Calculated properties

At the PET-MAD-S 1.6 (machine-learned potential) level, rock-salt RbF (space group Fm-3m) (-3% biaxial strain in the (110) plane, other dimensions held) shows a lowest Γ-point phonon frequency excluding acoustic modes (imaginary reported as negative) of 177.3 cm^-1.

At the PBEsol level, La2ScV (space group Pmm2) (remark: doubtful) shows a mean atomic volume of 26.4 A^3/atom.

According to TPSS, GaSn3 (space group Fm-3m) (at 3 GPa) has a density of states within about 0.2 eV of the Fermi energy of 0.567 states/eV per atom.

According to PBEsol, SnSi3CGe3 (space group Cm) (uniaxially strained by +1% along [100]) has a total energy per atom referenced to zero strain of 0.871 meV per atom and an applied uniaxial stress (σ > 0 for tension) of 1.476 GPa.

According to PBE+U, GdCo3Ga9 (space group R32) has a mean atomic volume of 16.3 A^3/atom.

At the SevenNet-l3i5 (machine-learned potential) level, NbSi2C3 (space group Imm2) shows a VRH shear modulus G of 67.90 GPa, a Young's modulus (Voigt–Reuss–Hill average) of 180.9 GPa, a ν_H of 0.332, a longitudinal acoustic velocity (polycrystalline average) of 7.805 km s⁻¹, a v_t (polycrystal) of 3.915 km s⁻¹ and a θ_D^el of 578.1 K.

At the r²SCAN level, HfZrO4 (space group P4/mmm) (remark: doubtful) shows a hole conductivity effective mass (directional harmonic mean) of 0.788 m_0.

At the LDA level, MgSnS2 (space group P4mm) shows a lowest Γ-point phonon frequency excluding acoustic modes (imaginary reported as negative) of 55.73 cm^-1.

According to HSE06, strontium titanium oxide (space group Amm2) (lattice parameters set to BaTiO3 values) has a calculated direct band gap of 4.710 eV. Experimentally, unstrained SrTiO3 (cubic perovskite) has a smallest direct gap of 3.75 eV (298 K, Gamma-Gamma).

At the PBEsol level, BaSnTi2O6 (space group Pmm2) shows a crystal density of 5.903 g/cc, an avg. NN distance r_NN of 2.002 Å, a length of lattice vector a of 3.909 Å, a unit-cell edge length b of 5.639 Å, a cell length c of 5.714 Å and a mean distance d_avg of the 12 nearest atoms from the Sn site of 2.825 Å.

According to AM05, ordered In0.5Al0.5N (space group I-42d) (remark: doubtful: it includes the strain energy of another functional's geometry) has a formation enthalpy of -0.62 eV atom⁻¹.

According to GFN1-xTB (tight binding), ordered AlP0.75As0.25 (space group I-42m) has a VRH shear modulus G of 35.98 GPa, a Young's modulus (Voigt–Reuss–Hill average) of 92.05 GPa, a single-crystal elastic constant C11 of 101.2 GPa, a single-crystal elastic constant C12 of 53.68 GPa, a single-crystal elastic constant C13 of 53.69 GPa and a single-crystal elastic constant C33 of 100.8 GPa.

At the PBE level, ordered Sn0.875Si0.125 (space group P-43m) (remark: doubtful) shows a VRH shear modulus G of 18.04 GPa, a Young's modulus (Voigt–Reuss–Hill average) of 47.06 GPa, a single-crystal elastic constant C11 of 62.30 GPa, a single-crystal elastic constant C12 of 28.84 GPa, a single-crystal elastic constant C44 of 18.98 GPa and a ν_H of 0.304.

According to PET-OMat-S+D3(BJ) (machine-learned potential), beta-trisilicon tetranitride (space group P63/m) (initial structure: P63) has a ΔE relative to P31c of 1.03 meV per atom.

According to PBE, YMg3Si2 (space group P6/mmm) has a mean atomic volume of 20.7 A^3/atom.

According to PBEsol, Ga4PN3 (space group P-43m) has a VRH shear modulus G of 80.83 GPa, a Young's modulus (Voigt–Reuss–Hill average) of 204.9 GPa, a single-crystal elastic constant C11 of 216.9 GPa, a single-crystal elastic constant C12 of 111.8 GPa, a single-crystal elastic constant C44 of 107.9 GPa and a ν_H of 0.268.